First-principles data

- monoclinic LiNb3O8 (space group Cm, No. 8): DFT-r2SCAN RI for light linearly polarised in the direction θ = 88° (from z), φ = 0° (from x) 2.031, RI for light linearly polarised in the direction θ = 2° (from z), φ = 180° (from x) 2.155, refractive index for light polarized along the b axis 2.188
- tetragonal AgMgO4V (space group I-4, No. 82): DFT-r2SCAN ordinary refractive index 1.820, refractive index n_c (E ∥ c) 1.905
- Ca2SnGeN4 (space group Pmn21): DFT-r2SCAN refractive index n_a (E ∥ a) 2.486, refractive index for light polarized along the b axis 2.243, refractive index n_c (E ∥ c) 2.326
- orthorhombic AsO5P (space group P212121, No. 19): DFT-r2SCAN refractive index n_a (E ∥ a) 1.790, refractive index for light polarized along the b axis 1.733, refractive index n_c (E ∥ c) 1.743
- trigonal CuTe2Y (space group P3m1, No. 156): r²SCAN and r²SCAN+rVV10 ordinary refractive index 3.294, refractive index n_c (E ∥ c) 3.266
- tetragonal AgCd2InS4 (space group I-42m, No. 121): r²SCAN and r²SCAN+rVV10 ordinary refractive index 2.451, refractive index n_c (E ∥ c) 2.438
- BaV2F12 (space group C2): r²SCAN and r²SCAN+rVV10 RI for light linearly polarised in the direction θ = 22° (from z), φ = 0° (from x) 1.578, RI for light linearly polarised in the direction θ = 68° (from z), φ = 180° (from x) 1.581, refractive index for light polarized along the b axis 1.585
- wurtzite MgS (space group P63mc, No. 186): DFT-r2SCAN ordinary refractive index 1.931, refractive index n_c (E ∥ c) 1.953; vs expt.: MgS (Fm-3m): refractive index 2.271 (at 589 nm, 298 K); MgS (halite type, Fm-3m): refractive index 2.272 (at 589 nm)